Calculated properties

compound & symmetry & case & functional & remark & result & experiment \\
\hline
L12 titanium trialuminide & - & - & DFT (LDA) & - & density of states N(E) averaged over approximately E$_F$ ± 0.4 eV 0.558 states/eV per atom & - \\
Ti$_5$Ta$_2$Pd & Fmm2 & neutral vacancy on the Ta sublattice (V$_{\mathrm{Ta}}$), 32-atom supercell, elemental reference states & hybrid DFT (HSE06) & doubtful: it includes the strain energy of another functional's geometry & defect formation energy 1.7 eV & - \\
La2Pt3Zn4In & P-4m2 & - & r²SCAN+SOC & - & density of states N(E) averaged over approximately E$_F$ ± 0.4 eV 0.526 states/eV per atom & - \\
Ta$_3$Zn$_2$N(001) & P4$_1$32 & thickness t = 5.2 Å & r²SCAN+rVV10 & - & ionization potential 4.0 eV & - \\
La$_2$ZnGe & Fm$\bar{3}$m & neutral Zn-on-La antisite (Zn$_{\mathrm{La}}$), calculated in a cell of 32 atoms & r²SCAN+D3(BJ) & doubtful: the average over energy may be far from the value at the Fermi level itself, and can even change the other way & density of states N(E) averaged over approximately E$_F$ ± 0.4 eV 0.646 states/eV per atom & - \\
RhCo$_5$Ni$_4$ & P1 & Cu at the Ni position (Cu$_{\mathrm{Ni}}$) (site 2 of 4), 1 of 12 replaced & DFT-PBEsol & - & substitution energy 0.3 eV & - \\
LaPd$_5$P & P4/mmm & Ca at the La position (Ca$_{\mathrm{La}}$), 1 of 4 replaced & DFT-PBEsol & - & density of states N(E) averaged over approximately E$_F$ ± 0.4 eV 0.332 states/eV per atom & - \\
Fe4Co2PtNi9 & Pmmm & Ga substituting for Ni (site 2 of 5), 5.56% Ga & DFT (LDA) & - & density of states N(E) averaged over approximately E$_F$ ± 0.4 eV 1.013 states/eV per atom; spin polarization near E$_F$ -52.05 %; net spin magnetization integrated over the cell 38.92 μ_B; maximum local spin moment 2.798 μ_B & - \\
zinc-blende BP & F-43m & (110) surface, 19.2 Å film & r²SCAN+rVV10 & - & ionization potential 5.7 eV & - \\
La$_2$Rh$_4$AuAs$_3$ & P$\bar{4}$m2 & neutral vacancy on the As sublattice (V$_{\mathrm{As}}$) (4-fold site), calculated in a cell of 30 atoms & DFT (r2SCAN) & - & average outward relaxation of the first-neighbor shell around the defect 0.237 angstrom; displacement d$_{max}$ of the most displaced host atom 0.358 angstrom & - \\
TiSn$_3$S$_3$Se$_5$ & Pm & 2D sheet, number of layers: 1 & r²SCAN+D3(BJ) & doubtful & electron affinity χ 5.9 eV & - \\
yttrium(III) sulfide (Y$_2$S$_3$) & Pnma & - & hybrid DFT (HSE06) & - & theoretical direct band gap 1.428 eV & Y2S3 (monoclinic, P21/m): band gap 2.58 eV \\